Q: What does HSE06 hybrid DFT give for the point defect In_{Sn} in SnHg₃S₄ (No. 121) (1 out of 4)?
A: The computed widest gap near the Fermi level is 0.594 eV and the computed gap between filled and empty levels is 0.000 eV.

Q: What does PBEsol+DMFT give for TaCoNi (I4mm)?
A: The largest lasting moment of a d shell in the paramagnet is 0.366 μB, the largest instantaneous moment of a d shell is 1.451 μB and the mass enhancement of the quasiparticles is 1.517.

Task: estimate the HSE06 hybrid DFT result for Ir substituting for Rh in ScRh2CoC (P4/mmm) (1 in 12).
Answer: density of states within about 0.4 eV of the Fermi level 0.170 states/eV per atom

Task: estimate the DFT (PBEsol) result for ZnSe₂ (No. 225).
Answer: density of states within about 0.4 eV of the Fermi level 0.573 states/eV per atom

Task: estimate the HSE06 hybrid DFT result for Cl substituting for C (site 3 of 3) in CrZrTaC3 (Imm2) (1 in 15).
Answer: density of states within about 0.4 eV of the Fermi level 0.127 states/eV per atom, spin polarisation near the Fermi level -42.79 %, net spin moment of the cell 11.99 μB and largest spin moment on one atom 2.474 μB

Task: estimate the TM result for the (110) surface of TiAgCuAl (P4mm) (4.0 Å film).
Answer: work function 4.29 eV

Q: What does r2SCAN+D3(BJ) give for BaSeS (P21/m)?
A: The volume is 30.2 Å³/atom.

Q: What does SevenNet-0 (machine-learned potential) give for Ge₆TeSe₅(010) surface (No. 8) (17.8 Å slab)?
A: The surface energy is 0.21 J/m2.